Calculated properties

When a nitrogen self-interstitial in Ge2 N6 Sr5 [C2/c] is calculated with r²SCAN with HSE06 band edges (remark: further charges may be stable), the zero phonon line (hole capture at charge 0) is 1.26 eV.

We ran r2SCAN meta-GGA on BaIr6In12 [R-3m] and found that its field gradient Vzz (Ir) is 4.24 ×10²¹ V/m², its field gradient's asymmetry (Ir) is 0.72, its quadrupole coupling size (Ir) is 83.7 MHz and its highest NQR line (Ir) is 45.3 MHz.

We ran r²SCAN+rVV10 with HSE06 band edges on the ZrSiSe/1L Bi₂Se₃ junction (remark: this method failed a lab check: a barrier's change between two contacts, against spectra) and found that its electron barrier is -0.533 eV.

When O9 S3 Sc2 [P6₃/m] is calculated with r2SCAN meta-GGA, the electron polaron mass is 5.9 m_e.

When Cu1 Y4 Zn1 [P4/mmm] is calculated with r2SCAN meta-GGA, the magnetic moment is 0.00 μB per atom.

We ran r²SCAN with HSE06 band edges on Ho on Ba's site in BaZrN2 [P4/nmm] (in the growth that favours it most) (remark: further charges may be stable) and found that its formation energy with Fermi level at valence band top (charge +1) is -0.24 eV.

When YZrAu2 [Amm2] is calculated with r2SCAN meta-GGA, the field gradient Vzz (Zr) is 0.17 ×10²¹ V/m², the quadrupole coupling size (Zr) is 0.718 MHz and the highest NQR line (Zr) is 0.194 MHz.

When Eu1 H4 Mg1 [Cmc2₁] is calculated with r²SCAN+U, the Curie temperature is 9.2 K, the mean field temperature is 13 K, the Curie Weiss temperature is 13 K, the magnon bandwidth is 1.5 meV, the spin wave stiffness is 3.0 meV Å² and the exchange stiffness is 0.12 pJ/m.

We ran r²SCAN+rVV10 on BaAuSn2As [Cmcm] and found that its quadrupole coupling size (Au) is 199 MHz and its highest NQR line (Au) is 106 MHz.

We ran r²SCAN+SOC on holes in AlTi₄N₃ MAX phase (remark: The undoped crystal's own electrons and holes change the coefficient by 10 μV/K or more up to 10²¹ per cm³ at 300 K, up to 10²¹ at 600 K and up to 10²¹ at 900 K, and the second set's often at heavier doping and lower temperature too. Those values, of which some even have their sign reversed, hang on the overlap, and on giving electrons and holes the same relaxation time. r2SCAN can close a real gap. HSE06 gives these bands no gap) and found that its highest power factor over relaxation time (300 K) is 0.75 ×10¹⁰ W/(m K² s).

When interstitial Mo in scheelite-type CaMoO4 [I41/a] (in the growth that favours it most) is calculated with r²SCAN with HSE06 band edges (remark: further charges may be stable), the formation energy with Fermi level in mid gap is 0.62 eV.

We ran r²SCAN+SOC on B4 Mn2 W1 [Immm] and found that its orbital moments (spins along b, W) is 0.008 μB.

When Fe1 Ga1 Zr4 [P4/mcc] is calculated with r²SCAN+SOC, the orbital moments (spins along a, Zr) is -0.007 μB and the orbital moments (spins along a, Fe) is 0.041 μB.

When Cl2 F1 In1 Mn1 [P4/mmm] is calculated with r²SCAN+SOC, the orbital moments (spins along c, Mn) is 0.004 μB and the orbital moments (spins along a, Mn) is 0.003 μB.

When tungsten at the gallium position in Ga1 In1 O4 Zn1 [R3m] is calculated with r²SCAN with HSE06 band edges (remark: further charges may be stable), the zero phonon line (hole capture at charge +2) is 2.27 eV and the emission peak if radiative (hole capture at charge +2) is 1.32 eV.

When Ba5 F2 N4 Ta1 [Amm2] is calculated with r2SCAN meta-GGA, the energy above hull is 57 meV/atom, the cohesive energy is 5.05 eV/atom and the formation energy with spin-orbit coupling is -1.796 eV/atom.

When Ba3 Bi2 S4 Te2 [R3̄m] is calculated with r²SCAN+SOC (remark: The undoped crystal's own electrons and holes change the coefficient by 10 μV/K or more up to 10¹⁸ per cm³ at 300 K, up to 10¹⁹ at 600 K and up to 10²⁰ at 900 K, and the second set's often at heavier doping and lower temperature too. Those values, of which some even have their sign reversed, hang on the gap, and on giving electrons and holes the same relaxation time. r2SCAN usually makes a gap too narrow. HSE06 gives these bands a gap of 0.33 eV), the undoped conductivity over relaxation time (300 K) is 0.021 ×10¹⁸ per Ω m s, the undoped conductivity over relaxation time (600 K) is 0.35 ×10¹⁸ per Ω m s and the undoped conductivity over relaxation time (900 K) is 0.98 ×10¹⁸ per Ω m s.

When interstitial W in triclinic WO3 [P-1] (in the growth that favours it most) is calculated with r²SCAN with HSE06 band edges (remark: further charges may be stable), the formation energy with Fermi level at valence band top (charge +6) is -14.02 eV.

When a missing indium atom in Al3 As4 In1 [P4̄3m] (growth conditions most conducive to defect formation) is calculated with r²SCAN with HSE06 band edges, the formation energy with Fermi level at valence band top (charge -1) is 3.87 eV, the formation energy with Fermi level at valence band top (charge -2) is 4.89 eV and the formation energy with Fermi level at valence band top (charge -3) is 6.25 eV.

When Sc4O4Se3 [Amm2] is calculated with HSE06+SOC, the undoped conductivity over relaxation time (600 K) is 4.3e-05 ×10¹⁸ per Ω m s.

We ran r2SCAN meta-GGA on the 193Ir Mössbauer spectrum of CaIr6Al12 [R-3m] and found that its quadrupole splitting (Ir) is 1.51 mm/s, its field gradient Vzz (Ir) is 8.49 ×10²¹ V/m² and its field gradient's asymmetry (Ir) is 0.99.

When C₁₈H₁₀F₆ [P1̄] is calculated with r²SCAN+rVV10 shifted to the HSE06 gap, the refractive index at 589 nm is 2.77.

We ran r2SCAN meta-GGA on Ag1 Sc1 Y2 [P4mm] and found that its mean Bader basin volume (Y) is 26.8 Å³, its mean Bader basin volume (Sc) is 19.9 Å³ and its mean Bader basin volume (Ag) is 31.7 Å³.

When SrLa2Y [R-3m] is calculated with r2SCAN meta-GGA, the plasma frequency is 2.22 eV, the rms Fermi velocity is 2.64 ×10⁵ m/s, the resistivity times mean free path is 29.1 ×10⁻¹⁶ Ω m², the lowest plasma frequency is 2.15 eV, the highest plasma frequency is 2.34 eV and the resistivity times mean free path along best axis is 28.9 ×10⁻¹⁶ Ω m².

When n-type conduction in Au1 P1 Sr2 [P2₁/m] is calculated with HSE06+SOC, the highest power factor over relaxation time (with a coefficient of at least 100 microvolt per K, 300 K) is 7.9 ×10¹⁰ W/(m K² s).

We ran GW (G0W0 from r²SCAN) on O4 Sn1 V1 [I4₁md] and found that its calculated band gap with spin-orbit coupling is 1.40 eV.

When MgCoFeO4 [P4122] is calculated with HSE06 hybrid DFT, the calculated band gap is 3.52 eV.

When tetragonal TlSe is calculated with HSE06+SOC, the undoped Seebeck coefficient (a, 300 K) is -93 μV/K.

We ran r2SCAN meta-GGA on the 193Ir Mössbauer parameters of Au1 B2 Ir2 [I4/mmm] and found that its quadrupole splitting (Ir) is 1.47 mm/s, its field gradient Vzz (Ir) is 9.55 ×10²¹ V/m² and its field gradient's asymmetry (Ir) is 0.00.

When a defect pair of chlorine at the oxygen position and hafnium at the aluminum position in alpha-Al₂O₃ [R3̄c] is calculated with HSE06 hybrid DFT (remark: Cl_O–Hf_Al(0) is lower with its parts further apart), the binding energy (positive if they attract) (between neutral defects) is 1.37 eV.

When Ag2 Ge1 Te4 Zn1 [I4̄] is calculated with GW (G0W0 from r²SCAN), the calculated band gap is 0.98 eV.

When C2 Na1 O2 [P2₁/c] (temp. 300 K) is calculated with r2SCAN meta-GGA, the four phonon percent of heat carrying phonons scattering is 15.